## monoclinic K2NaPbF6 (#14)
DFT (r2SCAN) results
number of 3p electrons per potassium atom in filled states: 6.0
potassium 3p band centre (filled states only, valence band top at zero): -12.15 eV
number of 6s electrons per lead atom in filled states: 1.4
lead 6s band centre (filled states only, valence band top at zero): -6.06 eV
number of 6p electrons per lead atom in filled states: 0.7
lead 6p band centre (filled states only, valence band top at zero): -4.71 eV

## orthorhombic Mg2(O2)F5 (#65)
DFT (r2SCAN) results
stiffness matrix element C11: 176 GPa
stiffness matrix element C12: 56.5 GPa
stiffness matrix element C13: 31.6 GPa
stiffness matrix element C22: 148 GPa
stiffness matrix element C23: 36.1 GPa
stiffness matrix element C33: 159 GPa

## tetragonal Ba2Rh4InSn3 (#115)
DFT (r2SCAN) results
shear modulus G: 26.6 GPa
Young's modulus E: 72.7 GPa
Poisson's ratio: 0.36
ρ: 8.25 g/cm^3
bulk modulus: 89.7 GPa
universal elastic anisotropy (A_U): 0.46

## monoclinic Sr2PuNbO6 (#12)
hybrid DFT (HSE06) results
calculated smallest direct band-gap energy E_g,dir: 1.75 eV

## tetragonal Ca2Cu3ZnSi4 (#115)
DFT (r2SCAN) results
ΔH_f: -0.37 eV atom⁻¹

## SrBiGaS4 (P21/m)
r2SCAN+rVV10 results
nearest-neighbour bond length d(Ga–S): 2.24 Å
nearest-neighbour bond length d(Bi–S): 2.70 Å
nearest-neighbour bond length d(Sr–S): 2.91 Å

## triclinic Li2AgIrCl8 (#2)
DFT (r2SCAN) results
magnetic moment on the iridium atom: 0.24 μ_B

## tetragonal PtCuGa4 (#123)
DFT (r2SCAN) results
ħω_p: 7.59 eV
RMS Fermi velocity: 10.7 ×10⁵ m/s
ρ_0λ product: 9.50 ×10⁻¹⁶ Ω m²
lowest free-carrier plasma energy: 7.25 eV
ħω_p (max): 7.76 eV
best-axis ρλ: 9.10 ×10⁻¹⁶ Ω m²

## tetragonal BaRuRhP2 (#119)
DFT (r2SCAN) results
V/N: 19.9 Å³ per atom

## tetragonal ScFeIn5 (#123)
DFT (r2SCAN) results
total magnetic moment per atom: 0.00 μ_B/atom

## Sc3VC3 (Cmcm)
DFT (r2SCAN) results
d ln M/d ln V: 1.44
bulk modulus: 138 GPa

## monoclinic CuAgAl (#11)
DFT (r2SCAN) results
aluminum electric field gradient (V_zz): 0.90 ×10²¹ V/m²
aluminum electric field gradient (EFG) asymmetry parameter: 0.03
absolute value of the nuclear quadrupole coupling constant of aluminum: 3.19 MHz
highest nuclear quadrupole resonance frequency of aluminum: 0.957 MHz

## rhombohedral Sr2YSbO6 (#148)
r2SCAN shifted to the HSE06 gap results
direct-transition absorption onset at α = 1 × 10⁴ cm⁻¹: 6.18 eV
calculated offset of the absorption onset above the band gap: 0.45 eV
direct-transition absorption onset at α = 10 × 10⁴ cm⁻¹: 6.61 eV
α at 589 nm (direct transitions only): 0.00 per μm
ideal solar cell efficiency for a 0.5 μm thick absorber with direct absorption only: 0.0 %

## orthorhombic Cs3NaSi4 (#63)
DFT (r2SCAN) results
mean atoms-in-molecules (AIM) charge on Cs: 0.71 e
mean atoms-in-molecules (AIM) charge on Na: 0.80 e
mean atoms-in-molecules (AIM) charge on Si: -0.74 e

## monoclinic MoRh6Ir2 (#12)
DFT (r2SCAN) results
number of 4d electrons per molybdenum atom in filled states: 5.1
barycentre of the filled part of the Mo 4d band referenced to the Fermi energy: -3.37 eV
number of 4d electrons per rhodium atom in filled states: 8.1
barycentre of the filled part of the Rh 4d band referenced to the Fermi energy: -3.16 eV
number of 5d electrons per iridium atom in filled states: 7.8
barycentre of the filled part of the Ir 5d band referenced to the Fermi energy: -3.58 eV

## orthorhombic BaSm2ZnO5 (#62)
DFT (r2SCAN) results
absolute value of the nuclear quadrupole coupling constant of zinc: 11.1 MHz
highest nuclear quadrupole resonance frequency of zinc: 3.32 MHz

## tetragonal SrIrPtGa2 (#129)
DFT (r2SCAN) results
calculated fundamental gap including spin–orbit effects: 0.00 eV

## C3H6P2O3 (Pmn21)
r2SCAN+rVV10 results
calculated smallest direct band-gap energy E_g,dir: 5.12 eV

## tetragonal K4Os2OCl10 (#139), Mössbauer hyperfine parameters of 189Os
r2SCAN+rVV10 results
Os isomer shift relative to a ¹⁸⁹Ir source: 0.96 mm/s

## La3Ir3Si2 (Pnma)
DFT (r2SCAN) results
mean atoms-in-molecules (AIM) charge on La: 1.45 e
mean atoms-in-molecules (AIM) charge on Ir: -1.77 e
mean atoms-in-molecules (AIM) charge on Si: 0.47 e

## Y8CP3S3 (R-3m)
DFT (r2SCAN) results
shear modulus G: 59.0 GPa
Young's modulus E: 144 GPa
Poisson's ratio: 0.22
ρ: 4.43 g/cm^3
bulk modulus: 86.7 GPa
universal elastic anisotropy (A_U): 0.40

## cubic CaYPdGa (#216)
DFT (r2SCAN) results
intensity reflection coefficient at 450 nm: 37 %
intensity reflection coefficient at 550 nm: 31 %
intensity reflection coefficient at 633 nm: 27 %
intensity reflection coefficient at 650 nm: 28 %

## monoclinic Sr4LaO(BO3)3 (#8)
DFT (r2SCAN) results
shear modulus G: 32.6 GPa
Young's modulus E: 87.4 GPa
Poisson's ratio: 0.34
ρ: 4.31 g/cm^3
bulk modulus: 91.4 GPa
universal elastic anisotropy (A_U): 0.40

## triclinic SeF (#1)
r2SCAN+rVV10 results
CBM effective mass: 0.94 m0